{"compound": "amorphous InGaZnO4 cooled from the melt at 270 K/ps", "system": "In atom (bonded to 5 O; to 6 O without the defect; 2.65 Å from the defect) at an O vacancy holding one H (charge -1; as H on metal; the missing O was bonded to 2 In and 2 Zn; nearest metals Zn at 1.7 Å, Zn at 1.9 Å, In at 2.7 Å, In at 2.7 Å and Ga at 3.2 Å)", "method": "r²SCAN", "remark": "such values missed their lab check, which had only other elements; a learned potential made the glass; metals trap two of the electrons, and in HSE06 such forms are almost never as stable as charge +1; includes a lasting rearrangement of the glass", "indium-115 quadrupolar coupling C_Q [MHz]": 339, "η_Q": 0.59}